First-principles data

When a (110)-oriented Sr₂MgTeO₆ surface in C2/m is calculated with DFT-r2SCAN, the ionization energy is 4.58 eV.
We ran DFT-r2SCAN on a (110)-oriented perovskite potassium magnesium fluoride surface and found that its surface energy σ is 0.87 J/m2.
We ran DFT-HSE06 on Ba₂Ag(PO₄)₂ in C2/m and found that its computed minimum vertical gap between the valence and conduction bands is 2.31 eV.
When cubic Laves phase PuPt₂ is calculated with DFT-r2SCAN (remark: the magnetic order is undecided), the largest atomic magnetic moment is 5.04 μB, the magnetisation μ_0M is 1.06 T and the absolute value of the spin polarization at E_F is 52 %.
We ran DFT-r2SCAN on Ta₂Co in I4/mcm and found that its total magnetic moment per atom is 0.00 μB per atom.
When Mn₅Ge in P2₁/m is calculated with DFT-r2SCAN, the bulk modulus is 55 GPa.
When CuZn₂InS₄ in I-4 is calculated with TASK, the computed difference between the minimum direct gap and the fundamental gap with the TASK functional is 0.00 eV.
When V₅Mn₄Os in P4/mmm is calculated with DFT-PBEsol, the shear elastic modulus is 128 GPa and the elastic modulus (E) is 334 GPa.
We ran DFT (LDA) on a (001)-oriented Ta₃Al surface in Cmcm and found that its surface energy σ is 2.53 J/m2.
When the (10-1) surface of zabuyelite (Li2CO3) in C2/c is calculated with r2SCAN+rVV10, the surface energy σ is 0.50 J/m2.
When FeNbTe₃ in P2₁/m is calculated with DFT-r2SCAN, the bulk modulus is 20 GPa.
When Co₃₂CuB₃₁ in Pm (NSP calculation) is calculated with DFT-r2SCAN, the calculated density is 7.71 g/cm3, the energy of cohesion is 5.65 eV per atom and the density of states at the Fermi level is 0.319 per eV per atom.
When AgIn₃Sb₂Te₂ in P-4m2 is calculated with r2SCAN+rVV10, the calculated density is 5.79 g/cm3, the decomposition energy ΔE_d (compound minus competing phases) is 12 meV atom⁻¹ and the energy of cohesion is 2.97 eV per atom.
When CaCr(PO₄)₂ in C2/m is calculated with r2SCAN+U, the E_form is -2.64 eV per atom.
When a (103)-oriented dizirconium silicide surface in I4/mcm is calculated with DFT-r2SCAN, the workfunction is 3.59 eV.
When BiMoO₄ in P-1 is calculated with DFT-r2SCAN, the E_form is -1.76 eV per atom.